Compound; System; Theory; Remark; Result
Al(CH3)3* + PtF6* → Al(CH3)3F* + PtF5* on Pt(111); -; rev-vdW-DF2; "this method puts whole depositions too far uphill; a bond is so stretched that an adsorbate may be little more than its pieces"; ΔE_rxn (species adsorbed separately) -1.95 eV
CH3CH2I* → C2H5* + I* on Ir(111) precovered with 11.6 F/nm²; cell cross-section 1.03 nm^2; r2SCAN+rVV10//rev-vdW-DF2; not checked against measurements; ΔE_rxn (species adsorbed separately) -1.44 eV
CH3CH2OH* → CH2CH2OH* + H* on Mo(110) precovered with 5.3 I/nm²; cell cross-section 1.12 nm^2; r2SCAN+rVV10//rev-vdW-DF2; "not checked against measurements; the layer rearranges into a higher form than its reference, and a lower one may exist"; ΔE_rxn (species adsorbed separately) 0.13 eV
surface reaction SiI2N(CH3)2_ads → N(CH3)2_ads + SiI2_ads at the Si/Ti-terminated (0001) surface of Ti5Si3; -; optB88-vdW//rev-vdW-DF2; "not checked against measurements; the program warned about an electronic state"; ΔE_rxn (species adsorbed separately) -0.17 eV
Al(CH3)2* → Al(CH3)* + CH3* on Al-terminated NiAl(100); -; rev-vdW-DF2; this method puts whole depositions too far uphill; ΔE_rxn (species adsorbed separately) -0.82 eV
hydrogen-terminated silicon (110) with one Si-H bond per top-layer atom; "etch step (*Si)(*SiH)SiF2 + F2(g) → (*SiH)SiF3 + *SiF (F2 breaking the Si-Si back bond; once the site has reacted with 1 HF), supercell cross-section 1.25 nm²"; RPBE//r2SCAN+rVV10; not checked against measurements; energy change on forming the product from the separated reactants -7.99 eV
splitting of surface-bound Si2Cl6 into surface-bound SiCl2SiCl3 and one chlorine adatom on the silicon/titanium-terminated (131) face of C54 TiSi2 (a-axis shortest, c-axis longest); -; optB88-vdW//rev-vdW-DF2; not checked against measurements; ΔE_rxn (species adsorbed separately) -2.60 eV
the reaction Al(C2H5)Cl2* → Al(C2H5)Cl* + Cl* on Al-terminated D023-ZrAl3(110); -; r2SCAN+rVV10//rev-vdW-DF2; this method puts whole depositions too far uphill; ΔE_rxn (species adsorbed separately) 0.02 eV
reaction SiH3Cl* → SiH3* + Cl* on Si-terminated PtSi(011) (axes b < a < c) precovered with 3.8 CH2CHCH2 per nm²; cell cross-section 1.58 nm^2; r2SCAN+rVV10//rev-vdW-DF2; not checked against measurements; ΔE_rxn (species adsorbed separately) -0.72 eV
α-cristobalite SiO2 (101) slab, NH2 coverage 4.9 nm⁻²; "etch step (*O)SiF3 + HCl(g) → *OH + SiClF3(g) (HCl breaking the last Si-O back bond; once the site has reacted with 2 HF), supercell cross-section 1.63 nm²"; RPBE//r2SCAN+rVV10; "not checked against measurements; the surface is metastable, as it has a lower form"; "energy of the separated products relative to the separated reactants 0.23 eV; overall reaction energy at the best site identified (reactants and products both separated) 0.03 eV; reaction energy from separated reactants to adsorbed products 0.47 eV"
a-SiC:H (42 at.% H, Si40C44H60); reaction Si-H + HBr → Si-Br + H2 of one molecule with one Si-H bond, cleavage of one 1.5 Å bond chosen for a low-lying transition state, between an attacked Si bonded to 1 H and 3 C and a leaving H bonded to 1 Si; r2SCAN+rVV10; "this method missed its lab check on reaction energies; the glass is a bond-switching model"; reaction energy (relative to the gas-phase molecule and pristine glass, by-product in the gas phase, negative if exothermic) -0.61 eV
Cl abstraction by adsorbed Al(N(CH3)2)2 from CuCl* on Al/Cu-terminated η2-CuAl(001) (lattice axes ordered b < c < a), forming Al(N(CH3)2)2Cl* and Cu*; -; rev-vdW-DF2; this method puts whole depositions too far uphill; ΔE_rxn (species adsorbed separately) 0.05 eV
the reaction HCl* → Cl* + H* on Al-terminated Ni2Al3(10-11); -; RPBE//rev-vdW-DF2; not checked against measurements; ΔE_rxn (species adsorbed separately) -2.14 eV
N2O(a) → N2(a) + O(a) on Rh(111) precovered with 1.3 hexafluoroacetylacetonato ligands/nm²; 1.57 nm² cell, hfac: hexafluoroacetylacetonate; RPBE//rev-vdW-DF2; not checked against measurements; ΔE_rxn (species adsorbed separately) -2.65 eV
surface reaction Ti(CH3)Cl3* + AlCl3* ⟶ Ti(CH3)Cl2* + AlCl4* on the Al-terminated Al3Ti(110) slab; -; rev-vdW-DF2; this method puts whole depositions too far uphill; ΔE_rxn (species adsorbed separately) 0.72 eV
MgF2(110); ligand transfer F* + AlCl2(CH3) → Cl* + AlFCl(CH3), which hands Cl to a top Mg atom (originally bonded to 5 F), 1.58 nm² cell; r2SCAN+rVV10; "not checked against measurements; the ligand ends on another atom"; net reaction energy including product desorption, relative to the separated reactants 0.11 eV
reaction Ru(Me-amd)2(CO)2* + H* → Ru(Me-amd)(CO)2* + HMe-amd* on Ru/Si-terminated CsCl-type RuSi(110); HMe-amd: N,N'-dimethylacetamidine, Me-amd: N,N'-dimethylacetamidinate; rev-vdW-DF2; this method puts whole depositions too far uphill; ΔE_rxn (species adsorbed separately) -2.32 eV
bare InN(10-10) surface; "reaction Si2H6(g) → SiH3* + SiH3* (dissociative adsorption; SiH3 goes to the N atom and SiH3 to the In atom) at two bonded surface atoms (bare In and bare N), periodic surface cell, 1.61 nm²"; r2SCAN+rVV10; not checked against measurements; E(product) − E(separated reactants) -3.14 eV
SiH2(CH3)2* dissociation into SiH2CH3* and CH3* on Ni(111); -; r2SCAN+rVV10//rev-vdW-DF2; not checked against measurements; ΔE_rxn (species adsorbed separately) -1.70 eV
alpha-Al2O3(1-102) bearing 4.1 terminal OH/nm² and 4.1 bridging OH/nm²; etch step HBr(g) → Br (on 1 Al) + H (on 1 O) (HBr splitting its H-Br bond, starting over Al and O), supercell cross-section 1.22 nm²; RPBE//r2SCAN+rVV10; not checked against measurements; energy change on forming the product from the separated reactants -0.92 eV
amorphous SiO2 (OH/Si = 1/6, modeled as Si36O75H6); reaction Si-O + HBr → Si-Br + H-O of one molecule with one Si-O bond, at one Si–O–Si linkage of 141°, 1.61 Å breaking bond selected for a low-energy final state, target Si bonded to 4 O, leaving O to 2 Si; PBE0-D3(BJ) on r2SCAN+rVV10 geometries; "the same calculation in r2SCAN+rVV10 missed its lab check on reaction energies; the glass is a bond-switching model"; ΔrE relative to the infinitely separated molecule and glass, negative if exoergic -0.15 eV
reaction Al(dmap)Cl2* → AlCl2* + dmap* on Al/Cu-terminated θ-CuAl2(101); dmap: 1-dimethylamino-2-propoxide; rev-vdW-DF2; this method puts whole depositions too far uphill; ΔE_rxn (species adsorbed separately) 0.58 eV
bare NiO(100); "etch step *OH + *OH → *O + H2O(g) (H2O forming from OH and a neighbouring OH; once the site has reacted with 2 HF), 1.38 nm² cell"; ωB97M-V//r2SCAN+rVV10; "not checked against measurements; no Hubbard U; the initial surface may have a lower form; the reference surface relaxed to a lower form"; energy of reaction with the products at infinite separation 0.98 eV
otherwise bare Ge(001)-(2×1); "reaction SiH3* → SiH2* + H* (decomposition of an adsorbed fragment; the group's H moves to a surface Ge atom that is three or more bonds from its site, and its Si atom bonds to a surface Ge atom that is two bonds from its site) at the two atoms of one dimer (Ge-SiH3 and Sn-H), periodic surface cell, 2.56 nm²"; r2SCAN+rVV10; "not checked against measurements; a bare dimer is flat rather than buckled in some state"; "energy of reaction 0.22 eV; reaction energy to the product at the most stable site found -0.20 eV"
the reaction H2O* + I* → HI* + OH* on Mo/Si-terminated tetragonal MoSi2(110); -; rev-vdW-DF2; not checked against measurements; ΔE_rxn (species adsorbed separately) 0.81 eV
otherwise H-covered Ge(001)-2×1; "reaction BCl2* + H* → BCl* + HCl(g) (elimination from an adsorbed fragment; the group's Cl leaves with the other site's H, and its B atom bonds to that site) at the two atoms of one dimer (Ge-BCl2 and Ge-H), 2.56 nm² cell"; rev-vdW-DF2//r2SCAN+rVV10; "not checked against measurements; other bonds change too"; "overall reaction energy, products separated 2.06 eV; pre-desorption reaction energy (to adsorbed products) 1.84 eV; desorption energy of the gaseous product 0.22 eV"
non-crystalline Hf2Si2O5N2; reaction Hf-O + H2 → Hf-H + H-O of one molecule with one Hf-O bond, search over bonds of this kind, lowest result; rev-vdW-DF2 on r2SCAN+rVV10 geometries; "the same calculation in r2SCAN+rVV10 missed its lab check on reaction energies; a learned potential made the glass; the search is unsure in glasses with a metal"; ΔrE relative to the infinitely separated molecule and glass, negative if exoergic -0.21 eV
non-crystalline TiSi2O6; reaction Si-O + NH3 → Si-NH2 + H-O of one molecule with one Si-O bond, site selected as typical, Si–O distance 1.63 Å, first shell of 4 O for the attacked Si and 2 Si for the leaving O, Si–O–Si = 126°; r2SCAN on r2SCAN+rVV10 geometries; "the same calculation in r2SCAN+rVV10 missed its lab check on reaction energies; a learned potential made the glass; other bonds change too; the search is unsure in glasses with a metal; counted from a lower form of the glass"; ΔrE relative to the infinitely separated molecule and glass, negative if exoergic 0.94 eV
otherwise H-covered cubic SiC(001)-2×1 (3C polytype); reaction Br* + H* → HBr(g) (recombinative desorption) at the two atoms of one dimer (Si-Br and Si-H), periodic surface cell, 1.52 nm²; HSE06-D3(BJ)//r2SCAN+rVV10; not checked against measurements; overall reaction energy, products separated 4.16 eV
surface reaction CH2CH_ads → CH2_ads + CH_ads at the Al/Ru-terminated (110) surface of RuAl; -; r2SCAN+rVV10//rev-vdW-DF2; "not checked against measurements; the slab's lower magnetic state isn't used"; ΔE_rxn (species adsorbed separately) -0.37 eV
reaction Si2H6* → 2 SiH3* on Si-terminated MnP-type RhSi(011) (axes b < a < c) precovered with 4.4 PF3 per nm²; cell cross-section 1.58 nm^2; RPBE//rev-vdW-DF2; "not checked against measurements; an adsorbed state may be short-lived"; ΔE_rxn (species adsorbed separately) 0.61 eV
the reaction H2O* → OH* + H* on Ru(0001) precovered with 2.5 acac per nm²; 1.59 nm² cell, acac: acetylacetonate; rev-vdW-DF2; not checked against measurements; ΔE_rxn (species adsorbed separately) 0.02 eV